Calculated properties

ScLuLa₄O₉ in Cm, #8, sulfur at the oxygen position (S_O) (site 7 of 9), on 1 of 18 sublattice sites; HSE06 hybrid DFT; calculated widest band gap in the vicinity of the Fermi level 4.618 eV; calculated energy separation between the highest filled and lowest empty states 4.618 eV
Sc₄SbP₂S in Cmmm, #65; vdW-DF3-opt2; V/N 19.6 A^3/atom
Ru5Rh2Al7 in P2/m, Cu substituting for Rh, 1 in 4; r2SCAN meta-GGA; DOS within ~0.4 eV of EF 0.520 states/eV per atom
VSrO₃ in P2₁/m, #11; r2SCAN meta-GGA; magnetization M 0.20 Bohr magnetons per atom
Hf2WIrO8 in Cmm2; HSE06 hybrid DFT; DOS within ~0.4 eV of EF 0.119 states/eV per atom
V-phase AlSc₂Si₂; r2SCAN meta-GGA; lattice parameter along the a axis 6.578 angstrom; c-axis length 4.013 angstrom; volumetric mass density 3.309 g/cc; mean nearest-neighbor separation 2.547 angstrom; average nearest-neighbor distance around Al (CN = 4) 2.596 angstrom
VTeSe₄ in C2/m, #12, antimony at the tellurium position (Sb_Te), on 1 of 6 sublattice sites; HSE03; net spin magnetization integrated over the cell 7.048 μ_B; maximum site-projected spin moment 1.730 μ_B
BaAg2SiSTe3 in P1, Bi substituting for Te (site 3 of 3), 16.7% Bi; HSE06 hybrid DFT (remark: doubtful: a hybrid seldom loses a moment, so this one has probably kept a false state from its start); calculated widest band gap in the vicinity of the Fermi level 0.548 eV; calculated energy separation between the highest filled and lowest empty states 0.000 eV; net spin magnetization integrated over the cell 0.000 μ_B; maximum site-projected spin moment 0.000 μ_B
LaPdAuAg in R3m, (11-20) surface, 6.9 Å film; HSE06 hybrid DFT; calculated energy gap 0.00 eV
Sr5AgZn4 in P4/mmm, (101) surface, 11.2 Å film; optPBE-vdW; DOS within ~0.2 eV of EF 0.735 states/eV per atom
θ-TaN in P-6m2, K substituting for Ta, 1 in 18; r2SCAN meta-GGA; DOS within ~0.4 eV of EF 0.247 states/eV per atom
Al₄GaAs₂Sb₃ in Cm, #8; HISS+SOC; calculated energy gap 1.51 eV